First-principles data

According to HSE06 hybrid DFT, a neutral C interstitial in La6PtSe3S2 (P-1) (36-atom cell) has a density of states within about 0.4 eV of the Fermi level of 0.418 states/eV per atom.

At the PBEsol+DMFT level, CaFeIrP2 (No. 119) shows a largest lasting moment of a d shell in the paramagnet of 0.317 μB and a largest instantaneous moment of a d shell of 1.688 μB.

According to HSE06 hybrid DFT, Ge_P (site 1 of 2) in ordered AlP0.5As0.5 (No. 146) (substituted fraction x = 1/8) has a calculated widest gap near the Fermi level of 0.798 eV and a calculated gap between filled and empty levels of 0.000 eV.

At the GGA-PBEsol level, a (101)-oriented surface of Zr4GaSi (No. 124) (4.1 Å slab) shows a density of states within about 0.2 eV of the Fermi level of 1.352 states/eV per atom.